Simulation summary

C22H18CuEr2N2O18 [P-1] by r2SCAN+rVV10 => elastic constant (C45) 0.8 GPa, elastic constant (C46) 6.2 GPa, elastic constant (C56) 5.0 GPa